DFT results

With DFT-r2SCAN, we obtain for the (100) surface of Ca2CuO2Cl2 in I4/mmm (5.7 Å film) a work function of 4.78 eV.
Calculations on NiAu3(110) in P4/mmm (d_slab = 8.2 Å) with DFT-PBEsol yield a work function of 5.28 eV.
Calculations on Zr5Mo(110) in P4/mmm (d_slab = 4.7 Å) with DFT-r2SCAN yield a work function of 4.00 eV.
With DFT-PBEsol, we obtain for MoAl4(100) in I4/m (d_slab = 13.1 Å) a work function of 4.56 eV.
Calculations on a (010)-oriented slab of Ag5Sn (approximately 9 Å thick, {110} in cubic notation, with indium replacing the outermost silver) with DFT-r2SCAN yield a work function of 3.92 eV.
With DFT-HSE06, we obtain for Au2InSn(100) in Pmmn (d_slab = 8.5 Å) a work function of 4.39 eV.
Calculations on TiPt2Al4(11-20) in R-3m (d_slab = 10.7 Å) with DFT-PBEsol yield a work function of 4.57 eV.
With DFT-r2SCAN, we obtain for La2PtAs2(10-10) in P63/mmc (d_slab = 11.3 Å) (remark: doubtful) a work function of 3.10 eV.
Calculations on the (100) surface of BaNbRhAs2 in I-4m2 (8.2 Å film) with DFT-HSE06 yield a work function of 3.90 eV.
With optB86b-vdW, we obtain for the (100) surface of UCoP2 in P4/nmm (7.3 Å film) a work function of 4.14 eV.
With DFT-PBEsol, we obtain for Cr2As(100) in P4/nmm (d_slab = 8.7 Å) (remark: doubtful) a work function of 4.27 eV.
Calculations on a sheet of TaSn3S8 in C2/m (2 layers) with DFT (LDA) yield a work function of 5.75 eV.
With DFT-r2SCAN, we obtain for Zr2Pt2AlBi(110) in I-42d (d_slab = 8.9 Å) a work function of 3.92 eV.
With DFT-PBEsol, we obtain for CoPt5(010) in Cmmm (d_slab = 11.6 Å) a work function of 5.61 eV.
With DFT (LDA), we obtain for WRuO4(100) in Cmmm (d_slab = 10.2 Å) a work function of 5.88 eV.
With r²SCAN-L, we obtain for the (110) surface of CaSc4Ga5 in P4/mmm (7.1 Å film) a work function of 3.78 eV.
Calculations on Mg2PtPd3(010) in Cmmm (d_slab = 18.2 Å) with optPBE-vdW yield a work function of 4.60 eV.
With MS-B86bl, we obtain for Y5InSe4(100) in I4/m (d_slab = 9.2 Å) a work function of 2.79 eV.
With DFT-HSE06, we obtain for Sc6S5(110) in C2/m (d_slab = 5.2 Å) a work function of 2.91 eV.
Calculations on SrPd4Si4(101) in I4/m (d_slab = 8.0 Å) with r²SCAN+rVV10 yield a work function of 4.55 eV.
Calculations on FeIr2Rh(100) in I4/mmm (d_slab = 5.7 Å) with r²SCAN+rVV10 yield a work function of 5.11 eV.
With DFT-r2SCAN, we obtain for the (100) surface of Sc2Co2Zn in Immm (5.9 Å film) a work function of 4.00 eV.
Calculations on TiAl2(10-10) in P63/mmc (d_slab = 4.4 Å) with DFT-r2SCAN yield a work function of 4.12 eV.
Calculations on the (100) surface of ZrAg2 in I4/mmm (3.5 Å film) with TM yield a work function of 4.11 eV.